Simulation summary

Q: What does GGA-PBEsol give for zinc-blende GaAs in F-43m (-3% biaxial strain in the (001) plane)?
A: The average electron effective mass is 0.03 m0.
In experiments on unstrained GaAs (F-43m), the electron mass is 0.07 m_e (300 K).

Q: What does PBE+U give for CsSi3VO9 in P-6c2?
A: The mean atomic volume is 14.3 Å^3/atom.